W2O3(PO4)2 in #62 was studied in r²SCAN, where its electronic permittivity equals 3.58, its ionic permittivity equals 8.02, its refractive index equals 1.89, its birefringence equals 0.086, its reflectance below the gap equals 0.095 and its electronic polarisability equals 21.9 Å³ per formula unit.

Within r2SCAN+U and HSE06, MgVP4O12 in C2/c is found to have an electronic permittivity of 2.54, an ionic permittivity of 2.58, a refractive index of 1.59, a birefringence of 0.018, a reflectance below the gap of 0.052 and an electronic polarisability of 17.6 Å³ per formula unit.

Within HSE06, silver hafnium fluoride (AgHfF6) in #225 is found to have an electronic permittivity of 2.16, a refractive index of 1.47, a birefringence of 0.000, a reflectance below the gap of 0.036 and an electronic polarisability of 9.87 Å³ per formula unit.

Within r2SCAN+U and HSE06, cesium potassium molybdenum fluoride (Cs2KMoF6) in #225 is found to have an electronic permittivity of 2.24, an ionic permittivity of 4.96, a refractive index of 1.50, a birefringence of 0.000, a reflectance below the gap of 0.039 and an electronic polarisability of 13.7 Å³ per formula unit.